- orthorhombic K<sub>2</sub>InGaH<sub>4</sub> in Amm2: MACE-MPA-0 (machine-learned potential) transverse speed of sound in a polycrystal 1.905 km/s, elastic Debye temperature 229.9 K
- Fe2Si in P-3m1, -0.5% biaxial strain in the (0001) plane: HISS calculated band gap 0.00 eV
- hexagonal NbNiSi in P-62m: HSE12s+SOC density of states within about 0.2 eV of the Fermi level 0.470 states/eV per atom
- MgZnLa4N4 in Cmmm: PET-OMAD-S (machine-learned potential) volume 18.5 Å³ per atom
- orthorhombic Zr<sub>2</sub>VN<sub>3</sub> in Amm2: PBEsol+DMFT largest lasting moment of a d shell in the paramagnet 0.371 μB, largest instantaneous moment of a d shell 1.721 μB, mass enhancement of the quasiparticles 1.238
- Li2HfN2 in P-3m1: PET-OMat-S+D3(BJ) (machine-learned potential) volume 9.6 Å³ per atom
- rhombohedral LaAgNiZn in R3m: r²SCAN+SOC volume 20.3 Å³ per atom
- tetragonal Cs<sub>2</sub>TlVSe<sub>4</sub> in I-42m, -1.5% [110] uniaxial strain: MACE-MPA-0+D3(BJ) (machine-learned potential) lowest optical phonon at the zone centre (negative if imaginary) 26.11 cm⁻¹
- tetragonal Pb<sub>2</sub>LaNbO<sub>6</sub> in I4/m: r²SCAN electron effective mass 0.35 electron masses
- cubic Cs<sub>2</sub>LiGaCl<sub>6</sub> in Fm-3m, pressurized to 1 GPa: rev-vdW-DF2 volume 25.3 Å³ per atom
- tetragonal ZrAlN<sub>2</sub> in I4<sub>1</sub>/amd, with the lattice vectors of NbAlN<sub>2</sub>: GGA-PBEsol phonon-limited resistivity at 300 K 11.2 μΩ cm
- NiInSn in I4/mmm: vdW-DF3-opt1 density of states within about 0.2 eV of the Fermi level 0.412 states/eV per atom